DFT results

- uncovered (110) face of tungsten, surface W atom (bonded to 10 W, and to 2 C of the adsorbate; 0.1 Å below the adsorbate-free surface's top heavy atom) beside intact adsorbed Mo(CO)6, adsorption density 0.88 nm⁻²: r2SCAN ΔSCF on r2SCAN+rVV10 geometries (remark: its lab check passed, but had no case like this; at best metastable, as a reacted form is lower) binding energy of the W 4f7/2 photoemission line (zero at the Fermi level, calibrated using one measured line) 30.96 eV, W 4f7/2 CLS relative to the substrate component -0.43 eV, W 4f7/2 core-level shift excluding final-state screening, relative to the same line of the substrate -0.37 eV, screening component of the substrate-referenced tungsten 4f7/2 binding-energy shift -0.06 eV